Simulation summary

crystal; system; method; remark; min E_seg vs. substitutional solute in bulk Ir (E_seg < 0: segregation favored) [eV]
manganese at the Σ9 (114)[1-10] symmetric tilt grain boundary in fcc iridium; areal solute density 1/1.25 nm⁻²; RPBE; the same calculation in r2SCAN missed its lab check; -0.21